Compound, Space group, Theory, Remark, Calculated absorption threshold measured from the band-gap energy [eV], Threshold energy for direct absorption of 10 per micrometer [eV], Direct absorption coefficient at 589 nm [per μm], Ideal PCE at 0.5 μm absorber thickness (direct transitions only) [%]
Ca4AsTe2Br, P2/m, r²SCAN+rVV10 shifted to the HSE06 gap, -, 0.20, 2.97, 1.3, 22.1
CrFeYO5, P21/c, r²SCAN+U shifted to the HSE06 gap, -, 0.73, 2.62, 0.00, 9.3
SnRbICl2, P21/m, r²SCAN+rVV10 shifted to the HSE06 gap, -, 0.16, 2.95, 0.00, 6.4
MgBa2As2, P21/c, r²SCAN+rVV10 shifted to the HSE06 gap, -, 0.07, 2.33, 1.5, 20.0
AuAgS3, P21/c, r²SCAN shifted to the HSE06 gap, -, 0.25, 2.82, 1.5, 20.7
GdAsTe, Pnma, r²SCAN+rVV10 shifted to the HSE06 gap, -, 0.08, 1.48, 29, 14.7
Bi2HgK2Cs2, R-3m, r²SCAN shifted to the HSE06 gap with spin–orbit coupling, -, 0.47, 1.70, 17, 17.8
CuAuSe4, P21/m, r²SCAN shifted to the HSE06 gap, -, 0.76, 1.55, 52, 7.6
RhBi2AgO6, R3, r²SCAN shifted to the HSE06 gap, -, 0.00, 1.02, 32, 30.9
SnBeCu2Te4, I-4, r²SCAN+rVV10 shifted to the HSE06 gap, -, 0.27, 1.56, 31, 20.2
Ti2Cr2La2CaO12, C2, r²SCAN+U shifted to the HSE06 gap, -, 0.10, 2.82, 2.9, 24.1
Pb2Rb2Se2S, C2/m, r²SCAN shifted to the HSE06 gap with spin–orbit coupling, -, 0.33, 1.99, 19, 23.1
AcLaK2Te4, P2/m, r²SCAN+rVV10 shifted to the HSE06 gap, -, 0.46, 2.91, 0.00, 6.3
Bi2AlS4Br, C2/m, r²SCAN shifted to the HSE06 gap with spin–orbit coupling, -, 0.13, 2.56, 0.00, 17.6
Pu3LiK2O12, R-3m, r²SCAN shifted to the HSE06 gap, -, 0.39, 3.03, 0.00, 6.2
TlCrRuO6, P312, r²SCAN shifted to the HSE06 gap, -, 0.22, 2.03, 25, 20.3
Ti8Sr12O27, P-1, r²SCAN+U shifted to the HSE06 gap, -, 0.22, 0.99, 0.90, 16.8
Ce2OBr3, C2/m, r²SCAN+rVV10 shifted to the HSE06 gap, -, 0.29, 1.59, 7.0, 24.0
C10H10F6N2PPd, P-1, r²SCAN+rVV10 shifted to the HSE06 gap, -, 0.01, 2.68, 0.00, 8.0
Tm3PmLi4Se8, R-3m, r²SCAN shifted to the HSE06 gap, 4f levels left out, 1.05, 3.54, 0.00, 3.2
ordered Hg0.25Cd0.75S, Pmn21, r²SCAN+rVV10 shifted to the HSE06 gap, -, 0.03, 3.07, 4.9, 26.6
ScSbSe3, P21/m, r²SCAN+rVV10 shifted to the HSE06 gap, -, 0.60, 2.34, 3.3, 17.3
BiMg3Sb, P3m1, r²SCAN+rVV10 shifted to the HSE06 gap, -, 0.95, 1.73, 18, 5.4
GeSi2As3, C2/m, r²SCAN+rVV10 shifted to the HSE06 gap, -, 0.58, 2.49, 3.5, 18.8